{"formula": "ordered AuIn0.5Al1.5", "sg": "P-4m2", "xc": "DFT (r2SCAN)", "electrons per atom (filled shells, Au 5d)": 9.5, "band centre from the Fermi level (filled shells, Au 5d) [eV]": -6.08, "electrons per atom (filled shells, In 5s)": 1.1, "band centre from the Fermi level (filled shells, In 5s) [eV]": -6.24, "electrons per atom (filled shells, In 5p)": 2.2, "band centre from the Fermi level (filled shells, In 5p) [eV]": -3.73}
{"formula": "Sr2CeTa2N6", "sg": "I4/mmm", "xc": "DFT (r2SCAN)", "electrons per atom (filled shells, N 2p)": 4.2, "band centre from the valence band top (filled shells, N 2p) [eV]": -2.34}
{"formula": "Sc6Pt2Ga", "sg": "Immm", "xc": "DFT (r2SCAN)", "electrons per atom (filled shells, Sc 3d)": 1.8, "band centre from the Fermi level (filled shells, Sc 3d) [eV]": -1.65, "electrons per atom (filled shells, Pt 5d)": 8.9, "band centre from the Fermi level (filled shells, Pt 5d) [eV]": -4.15, "electrons per atom (filled shells, Ga 4s)": 1.3, "band centre from the Fermi level (filled shells, Ga 4s) [eV]": -6.39}
{"formula": "Ba2MgSi2O7 (barium magnesium disilicate)", "sg": "C2/c", "xc": "DFT (r2SCAN)", "electrons per atom (filled shells, Ba 5p)": 5.9, "band centre from the valence band top (filled shells, Ba 5p) [eV]": -10.10, "electrons per atom (filled shells, Si 3p)": 0.9, "band centre from the valence band top (filled shells, Si 3p) [eV]": -3.53, "electrons per atom (filled shells, O 2p)": 5.3, "band centre from the valence band top (filled shells, O 2p) [eV]": -1.92}
{"formula": "La8InGa2", "sg": "Immm", "xc": "DFT (r2SCAN)", "electrons per atom (filled shells, La 5d)": 2.3, "band centre from the Fermi level (filled shells, La 5d) [eV]": -1.21, "electrons per atom (filled shells, La 4f)": 0.1, "band centre from the Fermi level (filled shells, La 4f) [eV]": -0.83, "electrons per atom (filled shells, In 5s)": 1.2, "band centre from the Fermi level (filled shells, In 5s) [eV]": -5.37}
{"formula": "Bi2FeO(SeO3)2Cl3", "sg": "P2_1/m", "xc": "r2SCAN+U+rVV10", "electrons per atom (filled shells, Se 4p)": 2.1, "band centre from the valence band top (filled shells, Se 4p) [eV]": -5.11, "electrons per atom (filled shells, Cl 3p)": 5.5, "band centre from the valence band top (filled shells, Cl 3p) [eV]": -1.67, "electrons per atom (filled shells, O 2p)": 4.9, "band centre from the valence band top (filled shells, O 2p) [eV]": -3.21}
{"formula": "Mg3Sb", "sg": "Pm-3m", "xc": "DFT (r2SCAN)", "electrons per atom (filled shells, Sb 5s)": 1.9, "band centre from the Fermi level (filled shells, Sb 5s) [eV]": -10.24, "electrons per atom (filled shells, Sb 5p)": 4.7, "band centre from the Fermi level (filled shells, Sb 5p) [eV]": -3.82}
{"formula": "Ba2OTe", "sg": "Cmcm", "xc": "r2SCAN+rVV10", "electrons per atom (filled shells, Te 5p)": 5.3, "band centre from the valence band top (filled shells, Te 5p) [eV]": -1.21}
{"formula": "CaGaGe", "sg": "C2/m", "xc": "DFT (r2SCAN)", "electrons per atom (filled shells, Ge 4p)": 3.3, "band centre from the Fermi level (filled shells, Ge 4p) [eV]": -2.93}
{"formula": "Y2Ru3Ir", "sg": "R-3m", "xc": "DFT (r2SCAN)", "electrons per atom (filled shells, Y 4d)": 2.1, "band centre from the Fermi level (filled shells, Y 4d) [eV]": -2.40, "electrons per atom (filled shells, Ru 4d)": 7.3, "band centre from the Fermi level (filled shells, Ru 4d) [eV]": -2.47, "electrons per atom (filled shells, Ir 5d)": 7.9, "band centre from the Fermi level (filled shells, Ir 5d) [eV]": -2.88}
{"formula": "La3PtSn3", "sg": "C2/m", "xc": "DFT (r2SCAN)", "electrons per atom (filled shells, Sn 5s)": 1.4, "band centre from the Fermi level (filled shells, Sn 5s) [eV]": -7.49, "electrons per atom (filled shells, Sn 5p)": 2.8, "band centre from the Fermi level (filled shells, Sn 5p) [eV]": -2.30}
{"formula": "Ba4PtTi3O12", "sg": "P3m1", "xc": "DFT (r2SCAN)", "electrons per atom (filled shells, Ba 5p)": 5.9, "band centre from the valence band top (filled shells, Ba 5p) [eV]": -11.26, "electrons per atom (filled shells, Pt 5d)": 7.6, "band centre from the valence band top (filled shells, Pt 5d) [eV]": -4.13, "electrons per atom (filled shells, Ti 3d)": 2.0, "band centre from the valence band top (filled shells, Ti 3d) [eV]": -3.93}
{"formula": "Sr2LaNbO6", "sg": "P2_1/c", "xc": "DFT (r2SCAN)", "electrons per atom (filled shells, O 2p)": 5.0, "band centre from the valence band top (filled shells, O 2p) [eV]": -1.50}
{"formula": "HfNb2Cr8Al", "sg": "R3m", "xc": "DFT (r2SCAN)", "electrons per atom (filled shells, Al 3p)": 2.3, "band centre from the Fermi level (filled shells, Al 3p) [eV]": -3.07}
{"formula": "HgCd2O3", "sg": "R-3m", "xc": "DFT (r2SCAN)", "electrons per atom (filled shells, Hg 5d)": 9.6, "band centre from the valence band top (filled shells, Hg 5d) [eV]": -6.91, "electrons per atom (filled shells, Cd 4d)": 9.9, "band centre from the valence band top (filled shells, Cd 4d) [eV]": -6.52, "electrons per atom (filled shells, O 2p)": 5.2, "band centre from the valence band top (filled shells, O 2p) [eV]": -2.39}
{"formula": "Ag2GeSbS4", "sg": "Pmn2_1", "xc": "DFT (r2SCAN)", "electrons per atom (filled shells, Ag 4d)": 9.8, "band centre from the Fermi level (filled shells, Ag 4d) [eV]": -4.25, "electrons per atom (filled shells, Ge 4s)": 1.2, "band centre from the Fermi level (filled shells, Ge 4s) [eV]": -11.35, "electrons per atom (filled shells, Ge 4p)": 2.2, "electrons per atom (filled shells, Sb 5s)": 1.9}
{"formula": "AgCrO4", "sg": "C2/m", "xc": "r2SCAN+rVV10", "electrons per atom (filled shells, Ag 4d)": 9.3, "band centre from the valence band top (filled shells, Ag 4d) [eV]": -2.81, "electrons per atom (filled shells, Cr 3d)": 3.9, "band centre from the valence band top (filled shells, Cr 3d) [eV]": -4.28, "electrons per atom (filled shells, O 2p)": 4.7, "band centre from the valence band top (filled shells, O 2p) [eV]": -3.10}
{"formula": "C4H8Cl3MoO2", "sg": "P-1", "xc": "r2SCAN+rVV10", "electrons per atom (filled shells, O 2p)": 4.4, "band centre from the valence band top (filled shells, O 2p) [eV]": -4.97, "electrons per atom (filled shells, Cl 3p)": 5.4, "band centre from the valence band top (filled shells, Cl 3p) [eV]": -2.82}
{"formula": "Ba8NiAg2", "sg": "C2/m", "xc": "r2SCAN+rVV10", "electrons per atom (filled shells, Ba 5p)": 6.0, "band centre from the Fermi level (filled shells, Ba 5p) [eV]": -14.51, "electrons per atom (filled shells, Ni 3d)": 9.2, "band centre from the Fermi level (filled shells, Ni 3d) [eV]": -1.66, "electrons per atom (filled shells, Ag 4d)": 9.9, "band centre from the Fermi level (filled shells, Ag 4d) [eV]": -5.01}
{"formula": "Mn2NiSb6", "sg": "P-31m", "xc": "DFT (r2SCAN)", "electrons per atom (filled shells, Mn 3d)": 5.6, "band centre from the Fermi level (filled shells, Mn 3d) [eV]": -3.00, "electrons per atom (filled shells, Ni 3d)": 8.9, "band centre from the Fermi level (filled shells, Ni 3d) [eV]": -2.21, "electrons per atom (filled shells, Sb 5s)": 1.8, "band centre from the Fermi level (filled shells, Sb 5s) [eV]": -9.33}
{"formula": "CrPd15Cu4", "sg": "P4/mmm", "xc": "DFT (r2SCAN)", "electrons per atom (filled shells, Cr 3d)": 4.8, "band centre from the Fermi level (filled shells, Cr 3d) [eV]": -1.81, "electrons per atom (filled shells, Pd 4d)": 9.3, "band centre from the Fermi level (filled shells, Pd 4d) [eV]": -2.70, "electrons per atom (filled shells, Cu 3d)": 9.8, "band centre from the Fermi level (filled shells, Cu 3d) [eV]": -2.03}
{"formula": "RbNaTeF6", "sg": "P312", "xc": "DFT (r2SCAN)", "electrons per atom (filled shells, Rb 4p)": 6.0, "band centre from the valence band top (filled shells, Rb 4p) [eV]": -8.66, "electrons per atom (filled shells, Te 5s)": 1.8, "band centre from the valence band top (filled shells, Te 5s) [eV]": -7.94, "electrons per atom (filled shells, Te 5p)": 1.4, "band centre from the valence band top (filled shells, Te 5p) [eV]": -5.84}
{"formula": "CaNi6B4", "sg": "P-3m1", "xc": "DFT (r2SCAN)", "electrons per atom (filled shells, Ni 3d)": 8.8, "band centre from the Fermi level (filled shells, Ni 3d) [eV]": -2.08, "electrons per atom (filled shells, B 2p)": 2.9, "band centre from the Fermi level (filled shells, B 2p) [eV]": -4.29}
{"formula": "La3IrPd", "sg": "P-1", "xc": "DFT (r2SCAN)", "electrons per atom (filled shells, La 5d)": 2.1, "band centre from the Fermi level (filled shells, La 5d) [eV]": -1.99, "electrons per atom (filled shells, La 4f)": 0.2, "band centre from the Fermi level (filled shells, La 4f) [eV]": -2.12, "electrons per atom (filled shells, Ir 5d)": 7.9, "band centre from the Fermi level (filled shells, Ir 5d) [eV]": -2.73}
{"formula": "Li7P3S11", "sg": "P-1", "xc": "DFT (r2SCAN)", "electrons per atom (filled shells, P 3p)": 2.8, "electrons per atom (filled shells, S 3p)": 4.8, "band centre from the valence band top (filled shells, S 3p) [eV]": -2.04}
{"formula": "Fe2NbTe3", "sg": "P2_1/m", "xc": "r2SCAN+rVV10", "electrons per atom (filled shells, Fe 3d)": 6.7, "band centre from the Fermi level (filled shells, Fe 3d) [eV]": -2.76, "electrons per atom (filled shells, Nb 4d)": 4.4, "band centre from the Fermi level (filled shells, Nb 4d) [eV]": -2.64, "electrons per atom (filled shells, Te 5s)": 1.8, "band centre from the Fermi level (filled shells, Te 5s) [eV]": -11.66}
{"formula": "Au4Sn2Bi3", "sg": "C2/m", "xc": "r2SCAN+rVV10", "electrons per atom (filled shells, Bi 6s)": 1.9, "band centre from the Fermi level (filled shells, Bi 6s) [eV]": -10.98, "electrons per atom (filled shells, Bi 6p)": 3.2, "band centre from the Fermi level (filled shells, Bi 6p) [eV]": -3.09}
{"formula": "ordered Sr4.5Ca0.5Si3", "sg": "I4/m", "xc": "DFT (r2SCAN)", "electrons per atom (filled shells, Si 3p)": 4.1, "band centre from the Fermi level (filled shells, Si 3p) [eV]": -1.25}
{"formula": "La2MgRh4Sb3", "sg": "P-4m2", "xc": "DFT (r2SCAN)", "electrons per atom (filled shells, La 5d)": 2.2, "band centre from the Fermi level (filled shells, La 5d) [eV]": -2.50, "electrons per atom (filled shells, La 4f)": 0.2, "band centre from the Fermi level (filled shells, La 4f) [eV]": -1.81, "electrons per atom (filled shells, Rh 4d)": 8.5, "band centre from the Fermi level (filled shells, Rh 4d) [eV]": -2.58}
{"formula": "BiAlRuO6", "sg": "P4_2nm", "xc": "DFT (r2SCAN)", "electrons per atom (filled shells, Bi 6s)": 1.2, "band centre from the valence band top (filled shells, Bi 6s) [eV]": -9.47, "electrons per atom (filled shells, Bi 6p)": 1.1, "band centre from the valence band top (filled shells, Bi 6p) [eV]": -5.36, "electrons per atom (filled shells, Al 3p)": 0.6, "band centre from the valence band top (filled shells, Al 3p) [eV]": -5.03}
{"formula": "LaSnSb2", "sg": "P4/nmm", "xc": "r2SCAN+rVV10", "electrons per atom (filled shells, Sb 5s)": 1.6, "band centre from the Fermi level (filled shells, Sb 5s) [eV]": -8.97, "electrons per atom (filled shells, Sb 5p)": 3.3, "band centre from the Fermi level (filled shells, Sb 5p) [eV]": -2.34}
{"formula": "Ca4NiCu", "sg": "C2/c", "xc": "DFT (r2SCAN)", "electrons per atom (filled shells, Ni 3d)": 9.2, "band centre from the Fermi level (filled shells, Ni 3d) [eV]": -1.53, "electrons per atom (filled shells, Cu 3d)": 9.9, "band centre from the Fermi level (filled shells, Cu 3d) [eV]": -2.91}